Computed values

1. USnCl6 [P-31c, trigonal]: r²SCAN+U formation energy -1.71 eV/atom